Simulation summary

aminated m-HfO₂(001) with 3.8 bridging NH₂/nm² and 3.8 bridging OH/nm², Cl atom (bonded to Hf, and to Hf of the surface; accepting an H bond from N; one of 2 alike) of intact adsorbed HfCl4, areal coverage of 0.95 per square nanometer
functional: PBEsol ΔSCF on r2SCAN+rVV10 geometries
remark: not checked against measurements; the surface is metastable, as it has a lower form
Cl 2p3/2 core-electron binding energy shift (ΔCEBE) relative to Cl bound to Hf in an isolated HfCl₄ molecule: -3.00 eV

pristine monoclinic ZrO₂(1̄11), Cl atom (bonded to B, and to Zr of the surface; one of 2 alike) of intact adsorbed BCl3, areal coverage of 0.75 per square nanometer
functional: PBEsol ΔSCF on r2SCAN+rVV10 geometries
remark: not checked against measurements
Cl 2p3/2 core-electron binding energy shift (ΔCEBE) relative to Cl bound to B in an isolated BCl₃ molecule: -2.85 eV

low (α) cristobalite SiO₂(101) with 4.9 Si-H per nm², Cl atom (bonded to Al; one of 3 alike) of intact adsorbed AlCl3, areal coverage of 0.61 per square nanometer
functional: r2SCAN ΔSCF on r2SCAN+rVV10 geometries
remark: not checked against measurements
Cl 2p3/2 core-electron binding energy shift (ΔCEBE) relative to Cl bound to Al in an isolated AlCl₃ molecule: -2.02 eV
Cl 2p3/2 BE shift, initial-state part (reference: Cl bonded to Al in gas-phase AlCl₃): -1.24 eV
final-state component ΔE_final of the Cl 2p3/2 shift from Cl bonded to Al in AlCl₃ gas: -0.78 eV

pristine molybdenum (110) substrate, Cl atom (bonded to Si, and to Mo of the surface; one of 2 alike) of intact adsorbed SiCl2, areal coverage of 0.89 per square nanometer
functional: RPBE ΔSCF on r2SCAN+rVV10 geometries
remark: not checked against measurements; at best metastable, as a reacted form is lower
ΔBE(Cl 2p3/2) vs. Cl bonded to Si in SiCl₂(g) (adsorbate-free surface work function Φ added): -2.69 eV

Si₀.₅Ge₀.₅(100) surface with OH bound to the Si atom and H to the Ge atom of each dimer, on alternating sides of the row, Cl atom (bonded to B; one of 3 alike) of intact adsorbed BCl3, areal coverage of 0.82 per square nanometer
functional: r2SCAN ΔSCF on r2SCAN+rVV10 geometries
remark: not checked against measurements; one random arrangement of the alloy
Cl 2p3/2 core-electron binding energy shift (ΔCEBE) relative to Cl bound to B in an isolated BCl₃ molecule: -3.06 eV
Cl 2p3/2 BE shift, initial-state part (reference: Cl bonded to B in gas-phase BCl₃): -1.23 eV
final-state component ΔE_final of the Cl 2p3/2 shift from Cl bonded to B in BCl₃ gas: -1.83 eV

bare CoSi2(111), ending in a Si-Co-Si trilayer, Cl atom (bonded to Si of the surface; one of 2 alike) of reacted NbCl5 (split into Cl3Nb (on Co and Si) and 2 × Cl (on Si)), coverage 0.91 per nm²
functional: RPBE ΔSCF on r2SCAN+rVV10 geometries
remark: not checked against measurements; other products may be lower
ΔE_B(Cl 2p3/2) + Φ(adsorbate-free surface), relative to the average over 5 Cl bonded to Nb in gaseous NbCl₅: -2.40 eV

pristine rhodium (111) substrate, Cl atom (in Cl3Si; bonded to Si) of the adsorbed product of the step SiCl4 → SiCl3* + Cl*, areal coverage of 1.01 per square nanometer
functional: r2SCAN ΔSCF on r2SCAN+rVV10 geometries
remark: not checked against measurements; the product may have lower forms
ΔBE(Cl 2p3/2) vs. Cl bonded to Si in SiCl₄(g) (adsorbate-free surface work function Φ added): -2.49 eV
Cl 2p3/2 BE shift, initial-state part (adsorbate-free surface WF added, reference: Cl bonded to Si in gas-phase SiCl₄): -0.29 eV
Cl 2p3/2 BE shift due to final-state effects, referenced to Cl bound to Si in SiCl₄ vapor (WF of the adsorbate-free surface added to the BE): -2.20 eV

pristine tantalum (110) substrate, Cl atom (bonded to 3 Ta of the surface) of the adsorbed product of the step BCl3 → BCl2* + Cl*, areal coverage of 0.81 per square nanometer
functional: RPBE ΔSCF on r2SCAN+rVV10 geometries
remark: not checked against measurements; the product may have lower forms
ΔBE(Cl 2p3/2) vs. Cl bonded to B in BCl₃(g) (adsorbate-free surface work function Φ added): -2.39 eV

H–Ge(100)(2×1) with one Ge–H bond per dimer atom, Cl atom (in Cl2MoO2; bonded to Mo; one of 2 alike) of reacted MoO2Cl2 (inserted into a surface Ge-Ge bond), areal coverage of 0.78 per square nanometer
functional: r2SCAN ΔSCF on r2SCAN+rVV10 geometries
remark: not checked against measurements; other products may be lower; less sure, as electrons probably drifted into a level that the hole pulls down
Cl 2p3/2 core-electron binding energy shift (ΔCEBE) relative to Cl bound to Mo in an isolated MoO₂Cl₂ molecule: -3.71 eV
final-state component ΔE_final of the Cl 2p3/2 shift from Cl bonded to Mo in MoO₂Cl₂ gas: -2.07 eV

partially F-terminated AlN(0001) (three F to every four top Al atoms), Cl atom (bonded to H, and to Al of the surface; donating an H bond to F) of intact adsorbed HCl, areal coverage of 1.00 per square nanometer
functional: HSE06 ΔSCF on r2SCAN+rVV10 geometries
remark: not checked against measurements; the slab has an unscreened polarization field; at best metastable, as a reacted form is lower; a bond of the surface opens
Cl 2p3/2 core-electron binding energy shift (ΔCEBE) relative to Cl bound to H in an isolated HCl molecule: -0.68 eV

F–Si(100)(2×1) with one Si–F bond per dimer atom, Cl atom (bonded to Al; Cl-Al 2.07 Å) of intact adsorbed AlCl3, areal coverage of 0.85 per square nanometer
functional: PBEsol ΔSCF on r2SCAN+rVV10 geometries
remark: not checked against measurements; at best metastable, as a reacted form is lower
Cl 2p3/2 core-electron binding energy shift (ΔCEBE) relative to Cl bound to Al in an isolated AlCl₃ molecule: -1.30 eV

La₂O₃(0001) (hexagonal, hydroxylated, 10.0 OH/nm²), Cl atom (bonded to 2 La of the surface; accepting 2 H bonds from O) of reacted HCl (split into Cl (on La) and H (on O)), areal coverage of 0.83 per square nanometer
functional: r2SCAN ΔSCF on r2SCAN+rVV10 geometries
remark: not checked against measurements; one of several forms of this termination; the surface is metastable, as it has a lower form; other products may be lower; a little less sure, as it converged slowly
Cl 2p3/2 core-electron binding energy shift (ΔCEBE) relative to Cl bound to H in an isolated HCl molecule: -5.68 eV
final-state component ΔE_final of the Cl 2p3/2 shift from Cl bonded to H in HCl gas: -2.59 eV